Computed values

CuAu₅ in Cmmm, #65 by GGA-PBEsol => V/N 16.2 A^3/atom
NiAs-type BaO in P63/mmc, +2% biaxial strain in the (10-10) plane by B3PW91 => computed min. direct gap 4.231 eV [experiment: unstrained BaO (NaCl type, Fm-3m): smallest direct gap 3.98 eV (single crystal, 2 K, direct gap at X point)]
CdAl₄P₄S in R3m, #160 by r²SCAN => electron effective mass 0.35 m₀
PdNi2Ga in P4/mmm, on the lattice of PdNi2Al by HSE (remark: without LO-TO splitting) => highest optical phonon frequency at Γ 251 cm-1
Ti₃O in R3̄c, #167, at the lattice parameters of Zr₃O by HISS => N(E) within ~0.2 eV of E_F 0.406 states/eV per atom
Ga3AlP4 in P-4m2 by PET-OMat-S (machine-learned potential) => orientation-averaged phonon thermal conductivity at 300 K 43.01 W/m-K, lattice contribution to the thermal conductivity normal to the c axis at 300 K 46.55 W/m-K, κ_L,c(300 K) 35.91 W/m-K, mean phonon thermal conductivity κ_ph at 300 K, excluding phonon-isotope scattering 44.44 W/m-K
Ba2Ir2Zn in R-3m by GGA-PBEsol => V/N 32.7 A^3/atom
CuSbSiTe₄ in I4̄, #82 by HSE => ΔH_f -0.03 eV per atom
chalcostibite copper antimony disulfide in Pnma, #62, -2.4% (100) biaxial strain by N12-SX => computed min. direct gap 1.859 eV [experiment: unstrained CuSbS2 (Pnma): smallest direct gap 1.6 eV (300 K, optical absorption)]
TiZr₃SSe₇ in P3m1, #156, +0.5% (0001) biaxial strain by HSE06+D3 => lattice parameter along the a axis 3.725 Å, lattice constant c 24.87 Å, mass density 5.035 g/cc, average nearest-neighbour interatomic distance 2.632 Å, shortest Se–neighbor distance in the first coordination shell 2.584 Å, maximum distance from Se to its first-shell neighbors 2.687 Å
CsRb₂As in Fm3̄m, #225 by GGA-PBEsol => reciprocal of the direction-averaged inverse hole effective mass 0.752 m₀, Hill shear modulus 7.15 GPa, Hill Young's modulus E_H 18.35 GPa, second-order elastic constant C11 19.20 GPa, second-order elastic constant C12 11.51 GPa
HgIn₄Sb₄Se in R3m, #160 by r²SCAN (remark: without LO-TO splitting) => highest optical phonon frequency at Γ 205 cm-1
Nb₂WSi₆ in C222, #21, at the lattice parameters of V₂WSi₆ by rSCAN => N(E) within ~0.2 eV of E_F 0.283 states/eV per atom
lanthanum lutetium oxide (LaLuO₃) in P6̄m2, #187 by r²SCAN+D3(BJ) => ω_max(Γ) of the simulation cell 638.2 cm-1
AlAsSnSe in P3m1, #156 by rVV10 => Hill shear modulus 17.67 GPa, Hill Young's modulus E_H 44.57 GPa, second-order elastic constant C11 83.17 GPa, second-order elastic constant C12 21.42 GPa, second-order elastic constant C13 17.97 GPa, second-order elastic constant C33 31.25 GPa
CaCd₂ZnSe₄ in R3m, #160 by GGA-PBEsol => electron effective mass 0.10 m₀
W₃Ta in R3̄m, #166 by vdW-DF (remark: doubtful: it includes the strain energy of another functional's geometry) => ΔH_f -0.07 eV per atom
Be2ZnHgS4 in P-42m by r²SCANh => computed VBM–CBM gap 2.94 eV
NaBaAgSnS₄ in I4̄, #82, at 3 gigapascals by r²SCAN => static k value 10.6
Ti₂Sn₃S₁₀ in P3̄m1, #164, at the lattice parameters of Hf₂Sn₃S₁₀ by rVV10 => computed min. direct gap 0.476 eV
half-Heusler ZrPdGe in F-43m by r²SCAN => ΔH_f -0.86 eV per atom
Ba₃SSe₂ in Immm, #71 by GGA-PBEsol => ΔH_f -2.07 eV per atom
Pb₃Nb₂O₈ in R3̄m, #166 by r²SCAN (remark: without LO-TO splitting) => highest optical phonon frequency at Γ 869 cm-1
Cu₂HgSnSeSTe₂ in P1, #1 by HSE => V/N 26.6 A^3/atom
Mg₃RhAl₃Si₂ in P6̄2m, #189 by HSE => N(E) within ~0.2 eV of E_F 0.332 states/eV per atom
FePt2Rh in I-4m2, at 4 GPa by SevenNet-l3i5 (machine-learned potential) => V/N 14.2 A^3/atom
TiMo2GaC2 in P63/mmc by GGA-PBEsol => N(E) within ~0.4 eV of E_F 0.433 states/eV per atom, Hill shear modulus 141.6 GPa, Hill Young's modulus E_H 355.4 GPa, second-order elastic constant C11 418.3 GPa, second-order elastic constant C12 155.8 GPa, second-order elastic constant C13 157.8 GPa
Pb₄CdSTe₄ in R3̄m, #166, uniaxial strain ∥ [11̄00]: +3% by HSE (remark: without LO-TO splitting) => highest optical phonon frequency at Γ 190 cm-1
KIrSe₂ in P3̄m1, #164 by optB88-vdW => θ_D^el 246.2 K
CaPdGa₂Ge in I4mm, #107 by HSE03 => V/N 19.2 A^3/atom
Ga₂B₂P₃Sb in R3m, #160 by r²SCAN => electron effective mass 0.22 m₀
Ta₂Ni₂Sn in Cmmm, #65 by HSE => ΔH_f -0.13 eV per atom